compound	space group	system	method	remark	result	experimental value
Ge4Si3	Cm, #8	neutral vacancy on the Ge sublattice (VGe) (site 6 of 8), supercell of 42 atoms, under germanium-rich conditions	PET-MAD-S 1.6 (machine-learned potential)	-	defect formation enthalpy ΔHf 2.71 eV	-
Sc2InN3	Immm	(010) surface, 9.2 Å film	DFT (r2SCAN)	-	conduction band minimum below the vacuum level 2.58 eV	-
Mg4ZnO5	-	(100) film, about 13 Å thick ({211} on the underlying cubic axes)	HSE06@PBE	-	calculated band-gap energy 1.78 eV	-
Sn2InCuP4	I-4, #82	neutral vacancy on the Sn sublattice (VSn) (site 1 of 2), 32-site supercell	DFT (r2SCAN)	doubtful: the moment doesn't fit the electron count, so bands are partly filled on this k-mesh	net spin magnetic moment per cell 0.555 μB; maximum site-projected spin moment 0.040 μB	-
ordered NiGe0.5Si0.5	P21, #4	(1 0 0) slab, slab thickness = 13.6 Å	MACE-MPA-0 (machine-learned potential)	-	surface energy σ 0.72 J m-2	-
GaAl5Se3S3	-	sheet	DFT (PBE)	-	mean distance to the closest neighbouring atom 2.375 Å; thickness d from the bottommost to the topmost atom 5.055 Å; unit cell dimension a 3.690 Å; mean interatomic distance between gallium and its 4 nearest neighbouring atoms 2.433 Å; mean interatomic distance between aluminum and its 4 nearest neighbouring atoms 2.453 Å	-
HfSO5	Pnma	-	DFT (PBE)	-	unit cell dimension a 11.64 Å; cell length b 5.555 Å; c-axis length 6.952 Å; density 4.294 g/cm³; mean distance to the closest neighbouring atom 1.603 Å; mean interatomic distance between sulfur and its 4 nearest neighbouring atoms 1.478 Å	-
VTaO5	P21/m, #11	(0 1 0) slab, slab thickness = 7.5 Å	DFT (r2SCAN)	-	ionisation energy 6.95 eV	-
FeCo3	-	(001) film, about 8 Å thick ({111} on the underlying cubic axes), with Cu for the outermost Fe	DFT (PBEsol)	-	density of electronic states g(E) within roughly 0.2 eV on either side of the Fermi level 1.129 states/eV per atom; spin polarisation near the Fermi level -70.42 %; maximum site-projected spin moment 1.668 μB	-
LaSbTe	P4/nmm, #129	neutral Sb on the Te site (SbTe), 24-site supercell	revTPSS	doubtful	density of electronic states g(E) within roughly 0.4 eV on either side of the Fermi level 0.291 states/eV per atom	-
ordered Ge1.5Si1.5N4	R-3m, #166	neutral Si on the Ge site (SiGe), pure-element reservoirs, 28-atom supercell	PET-MAD-S 1.6 (machine-learned potential)	-	defect formation enthalpy ΔHf -2.61 eV	-
1T-tin diselenide	-	sheet, 1 monolayer	PBE+D3	-	energy of cleavage 0.34 J m-2	-
beta-PbO	Pbcm	sheet, 1 layer	rVV10	-	electron effective mass m* 0.38 m₀	-
InGaO3	R-3, #148	(0001) slab, slab thickness = 18.8 Å	DFT (PBE)	-	conduction band minimum below the vacuum level 4.56 eV	-
rhombohedral graphite (carbon)	-	-	rev-vdW-DF2	without LO-TO splitting	ω_max(Γ) 1558 cm-1	C (diamond, Fd-3m): highest zone-centre phonon 1332 cm⁻¹ (single crystal, T2g, Raman)
ordered Mg0.5Cd0.5Cl2	C2/m, #12	sheet, 3-layer-thick film	PBE+D3(BJ)	-	conduction band minimum below the vacuum level 3.85 eV	-
wurtzite InN	P63mc	(11-20) surface, 7.1 Å film	DFT (PBEsol)	-	ionisation energy 5.44 eV	-
ordered Ge0.2Si0.8C	I-4, #82	Ga replacing Ge (GaGe), substituted fraction x = 1/4	GFN1-xTB (tight binding)	-	calculated largest eigenvalue gap in the neighborhood of the Fermi level 2.073 eV; calculated energy gap between occupied and unoccupied states 0.000 eV	-
Al2InAs3	P3m1, #156	Zn replacing Al (ZnAl) (site 2 of 2), substituted fraction x = 1/8	DFT (PBEsol)	-	unit cell dimension a 4.092 Å; c-axis length 10.12 Å; ⟨d⟩ from the doped site to its 4 NNs 2.457 Å; relative change in volume per atom -0.571 %	-
ordered Ge0.75Si0.25O2	R-3, #148	-	HSE06+D3(BJ)	-	calculated largest eigenvalue gap in the neighborhood of the Fermi level 3.582 eV; calculated energy gap between occupied and unoccupied states 3.582 eV	-
ZrHfGe2O8	I-4, #82	Sb replacing Ge (SbGe) (site 2 of 2), substituted fraction x = 1/4	DFT (PBEsol)	-	unit cell dimension a 4.945 Å; c-axis length 10.50 Å; ⟨d⟩ from the doped site to its 4 NNs 2.008 Å; relative change in volume per atom 3.835 %	-
BiSb3Te6	-	sheet	SCAN	-	conduction band minimum below the vacuum level 4.21 eV	-
InSc4Y3N8	Pmmm, #47	-	DFT (PBEsol)	-	unit cell dimension a 3.299 Å; cell length b 6.557 Å; c-axis length 9.316 Å	-
Ta2HfC3	Cmcm, #63	(0 0 1) slab, slab thickness = 9.0 Å	DFT (PBEsol)	-	surface energy σ 1.75 J m-2	-